{"formula": "BaMgAu2Zn2 (10-10) surface", "sg": "P-3m1", "case": "11.7 Å film", "xc": "HSE06", "remark": "doubtful", "DOS near EF (about ±0.2 eV) [states/eV per atom]": 0.374}
{"formula": "CaSiN2", "sg": "I-42d", "case": "antimony substitutional on silicon (Sb_Si), 1 in 16", "xc": "DD-r²SCANH", "theoretical largest eigenvalue gap in the neighborhood of the Fermi level [eV]": 3.186, "theoretical energy of the lowest unoccupied state relative to the highest occupied state [eV]": 1.800, "total spin magnetic moment of the cell [μ_B]": 1, "maximum site-projected spin moment [μ_B]": 0.137, "expt.": "undoped CaSiN2 (orthorhombic, Pbca): optical gap 4.16 eV (approximate value, diffuse reflection spectrum)"}